{"formula": "amorphous HfO2 with 6.7 OH per nm²", "case": "reaction Hf(NEtMe)4 → HfC12H32N4(H)* (in which the surface's O-H bond parts, with what it took from the surface in brackets; Hf(NEtMe)4 = tetrakis(ethylmethylamido)hafnium) at a full inhibitor layer of acetylacetone (enol) (bound by Hacac + OH* → C5H7O2* + H2O; 3.3 per nm²), less one molecule per cell,, 1.19 nm² cell, gas at 10 Pa", "xc": "transition-state theory on optB88-vdW//r2SCAN+rVV10", "remark": "not checked against measurements; a product has no bond to the surface, and might desorb; crowded by its periodic images; one patch of a glass that a learned potential made; the product can fall back, so it assumes a further step that takes 1 s; with estimated vibrations", "base-10 logarithm of the per-site net rate in s⁻¹ at 150 °C, assuming no competing reactions": -17.5, "base-10 logarithm of the per-site net rate in s⁻¹ at 250 °C, assuming no competing reactions": -17.6, "base-10 logarithm of the per-site net rate in s⁻¹ at 350 °C, assuming no competing reactions": -17.8}